Computed values

- Cd3Mg4SSe6 in Cm: HSE06 calculated band gap 2.56 eV
- RbZnP in P-6m2: BEEF-vdW calculated band gap 0.64 eV
- In2Al3PAs4 in Imm2, +2% biaxial strain in the (001) plane: PBEsol calculated minimum direct band gap 0.945 eV
- VMo2S4Te2 in P3m1: r2SCAN+D3(BJ) density of states within about 0.2 eV of the Fermi energy 0.196 states/eV per atom, DOS spin polarization near EF 4.14 %, largest atomic spin magnetic moment 1.176 μB